With LDA, we obtain for ordered In0.5Ga0.5Cu [P4/mmm] (remark: doubtful: it includes the strain energy of another functional's geometry) an energy of mixing from In3Ga and Cu3Ga in the Pm-3m structure of 152.6 meV/atom.

With mBEEF, we obtain for Cu5Ga2In [I4/mmm] (remark: doubtful: it includes the strain energy of another functional's geometry) an energy of mixing from In3Ga and Cu3Ga in the Pm-3m structure of 88.42 meV/atom.